Crystal	Space group	Theory	Calculated optical absorption onset relative to E_g [eV]	Direct optical absorption onset E_onset at 10 μm⁻¹ [eV]	Direct absorption coefficient at 589 nm [per μm]	Ideal solar cell efficiency for a 0.5 μm thick absorber with direct absorption only [%]
TlAgMoO5	No. 15	r²SCAN shifted to the HSE06 gap	0.14	2.69	0.00	11.6